## (-111) surface of monoclinic HfO<sub>2</sub>, hydroxylated with 2.3 terminal and 2.3 bridging OH per nm², reaction O-H* + AlBr3 → O-AlBr2* + HBr (first ligand exchange), simulation cell of area 1.31 nm²
r2SCAN+rVV10 results
remark: other bonds change too; the saddle covers only part of the step; the saddle may be that of another motion
H-Br distance at the transition state (a bond that the reaction forms): 2.25 Å
Al-O distance at the transition state (a bond that the reaction forms): 3.14 Å
O-H distance at the transition state (a bond that the reaction breaks): 0.97 Å
Al-Br distance at the transition state (a bond that the reaction breaks): 2.31 Å